Calculated properties

According to HSE06 hybrid DFT, the (010) face of Ba4 O10 Ti3 (space group Fmm2, no. 42) (outermost layer BaO, subsurface TiO₂, from the bulk band edges) has a VBM depth below vacuum of 3.93 eV.
At the r2SCAN meta-GGA level, the (01-1) face of triclinic KGdMo₂O₈ (outermost layer O, subsurface 2 O, from the bulk band edges) shows a VBM depth below vacuum of 7.77 eV.